C3Si2V (space group Cm)
functional: r2SCAN+rVV10
magnetization M: 0.17 μB per atom